1. AgAlCaTe3 (P1): SevenNet-l3i5 (machine-learned potential) (remark: doubtful) volume 31.9 Å³ per atom
2. O1-NiO2, uniaxial [1-100] strain of -1.6%: HSE06+D3 volume 10.0 Å³ per atom